DFT results

compound	space group	functional	remark	calculated band gap, with any spin-orbit shift, less the depth of the self-trapped hole's level [eV]
triclinic Ba₃Al₃N₅	P1̄	derived from HSE06, and from the study of self-trapping (r2SCAN, with the carrier's self-interaction removed), with any spin-orbit correction	-	1.78
Ti2SnO6	P42/mnm	derived from HSE06, and from the study of self-trapping (r2SCAN, with the carrier's self-interaction removed), with any spin-orbit correction	-	2.08
monoclinic Ba₂HoCl₇	P2₁/c	derived from HSE06, and from the study of self-trapping (r2SCAN, with the carrier's self-interaction removed), with any spin-orbit correction	4f levels left out	3.42
andalusite-type Al₂GeO₅	-	derived from HSE06, and from the study of self-trapping (r2SCAN, with the carrier's self-interaction removed), with any spin-orbit correction	-	3.04